[r2SCAN with HSE06 band edges] CuGeSe₇Y₃ (P6₃, no. 173), Cu antisite on the Y site, in the growth limit that most favours this defect (remark: further charges may be stable): formation energy ΔEf with the Fermi level at the center of the bandgap = 1.49 eV
[r2SCAN+rVV10 with HSE06 band edges] GeS₇Sb₄ (P2₁/m, no. 11), Ge vacancy, in the growth limit that most favours this defect: formation energy ΔEf with the Fermi level at the center of the bandgap = 0.56 eV
[DFT (r2SCAN)] L10 FePd, Fe/Pd site exchange, charge: 0: formation energy of a pair of neighbouring anti-site defects = 0.44 eV
[hybrid DFT (HSE06)] CuPt₂S₄ (P2/m, no. 10), Pt vacancy, Wyckoff site 1h, x = 0.5, y = 0.5, z = 0.5 (remark: further charges may be stable): charge-state transition level (0/-) referenced to the VBM = 0.19 eV, charge-state transition level (0/-) under the CBM = 0.71 eV, charge-state transition level (-/2-) referenced to the VBM = 0.58 eV, charge-state transition level (-/2-) under the CBM = 0.33 eV
[r2SCAN with HSE06 band edges] B₂₁CsNa₈O₃₆ (I4̄, no. 82), Si-for-B substitution, Wyckoff position 8g (0.12, 0.77, 0.17): zero-phonon line for hole capture in charge state -1 = 5.33 eV, dFC (hole capture, initial charge state -1) = 2.12 eV, average phonon energy for hole capture in charge state -1 = 106 meV, crossing-point barrier for nonradiative multiphonon hole capture by the center in charge state -1 = 1.21 eV, peak emission energy Eem for hole capture at charge -1 (if radiative) = 3.21 eV, PL band width W(300 K) for hole capture by the -1 state = 1.13 eV
[DFT (r2SCAN)] K₄(H₆TeO₆)(P₄O₁₂)·2H₂O (C2/c, no. 15), (111̄) face, outermost layer H (out of HOP), subsurface O (out of KH₂O), O (out of TeO₂), KH₂ (out of KH₂O), 2 O (out of HO₃), OP (out of HOP), half a layer of H, H, K (out of KHO) and O, from the bulk band edges: ionization energy = 7.2 eV
[r2SCAN with HSE06 band edges] Li₄P₂Sr (R3̄m, no. 166), La-for-Sr substitution, in the growth limit that most favours this defect: formation energy ΔEf with the Fermi level at the center of the bandgap = -0.34 eV
[hybrid DFT (HSE06)] Ti2Ir2BiAs (Pm), Sn on As's site, site 1b at 0.62 0.5 0.39: charge-state transition level (0/-) referenced to the VBM = 0.01 eV, charge-state transition level (0/-) under the CBM = 1.23 eV